Simulation summary

HSE06 (partly with r2SCAN force constants) + T-matrix and Boltzmann transport predicts that a Li-on-Si substitution in 3C-SiC (neutral, 3 unpaired electrons) (remark: the same calculation in r2SCAN missed its lab check; leaves out scattering by the defect's spin or reorientation; may not be converged in the phonon mesh; the change in the bonds probably reaches beyond the atoms calculated; rough, as it's largely extrapolated to long waves; from a small supercell, whose images affect the defect strongly) has a lattice thermal conductivity at 300 K (1e21 defects/cm³) of 88.0 W/(m K).